NaYRuH6 (F-43m) | TM | E_form -0.54 eV per atom
NaMoTl2F6 (Fm-3m) | DFT-PBEsol | E_form -2.15 eV per atom